First-principles data

r2SCAN meta-GGA gives N1 O1 Ta1 (C2/m) (-1.2% biaxial strain in the (100) plane) an energy relative to the unstrained cell of 4.474 meV/atom and a mean in-plane stress, positive in tension of -4.432 GPa.
DFT-LDA gives Mg1 Pb5 S1 Se5 (P2/m) (+1.5% biaxial strain in the (001) plane) an energy relative to the unstrained cell of 2.991 meV/atom and a mean in-plane stress, positive in tension of 1.226 GPa.
MACE-MPA-0 (machine-learned potential) predicts that rutile GeO2 (+3.6% shear strain between [001] and [100]) has an energy relative to the unstrained cell of 5.435 meV/atom and a shear stress of 4.952 GPa.
DFT-LDA gives As1 Ga1 (P4_2/mnm) (+1.2% biaxial strain in the (001) plane) an energy relative to the unstrained cell of 2.745 meV/atom and a mean in-plane stress, positive in tension of 1.541 GPa.
TM predicts that Cu2 O2 Sr1 (I4_1/amd) (-1% uniaxial strain along [001]) has an energy relative to the unstrained cell of 0.725 meV/atom and a uniaxial stress, positive in tension of -1.707 GPa.
MS1 predicts that alpha-V2O5 (Pmmn) (+3% biaxial strain in the (100) plane, other dimensions held) has an energy relative to the unstrained cell of 9.444 meV/atom and a mean in-plane stress, positive in tension of 3.831 GPa.
SevenNet-0 (machine-learned potential) predicts that As2 Ca3 P1 (P-62m) (+0.75% uniaxial strain along [0001]) has an energy relative to the unstrained cell of 0.244 meV/atom and a uniaxial stress, positive in tension of 0.395 GPa.
GAM predicts that B20 RuSi (-2% biaxial strain in the (111) plane) has an energy relative to the unstrained cell of 18.60 meV/atom and a mean in-plane stress, positive in tension of -11.69 GPa.
PET-OMat-S (machine-learned potential) gives Cu2 Ge1 Mg1 Se4 (I-42m) (-1.5% uniaxial strain along [001]) an energy relative to the unstrained cell of 0.588 meV/atom and a uniaxial stress, positive in tension of -0.525 GPa.
r2SCAN meta-GGA gives Ba1 S3 (Aea2) (-1.2% uniaxial strain along [010]) an energy relative to the unstrained cell of 0.347 meV/atom and a uniaxial stress, positive in tension of -0.304 GPa.
DFT (PBEsol) predicts that cubic CdSe (F-43m) (+1% biaxial strain in the (110) plane) has an energy relative to the unstrained cell of 1.145 meV/atom and a mean in-plane stress, positive in tension of 0.776 GPa.
DFT (PBEsol) gives Nb1 Rb3 Se1 Te3 (R3m) (-1.2% biaxial strain in the (0001) plane) an energy relative to the unstrained cell of 0.698 meV/atom and a mean in-plane stress, positive in tension of -0.232 GPa.
r2SCAN+rVV10 gives rhombohedral Sb2Te3 (R-3m) (+1.6% uniaxial strain along [1-100], other dimensions held) an energy relative to the unstrained cell of 1.860 meV/atom and a uniaxial stress, positive in tension of 1.180 GPa.
HSE06 hybrid DFT gives Ag3Cd2BiO6 (C2/m) (-3% biaxial strain in the (010) plane) an energy relative to the unstrained cell of 19.95 meV/atom and a mean in-plane stress, positive in tension of -6.864 GPa.
DFT (PBEsol) gives Li2 O1 (P4_2/mnm) (-2.4% biaxial strain in the (110) plane) an energy relative to the unstrained cell of 8.130 meV/atom and a mean in-plane stress, positive in tension of -5.413 GPa.
r2SCAN+D3(BJ)-ATM gives Al2 Ga1 N4 Sc1 (P3m1) (+1% uniaxial strain along [0001]) an energy relative to the unstrained cell of 0.968 meV/atom and a uniaxial stress, positive in tension of 2.718 GPa.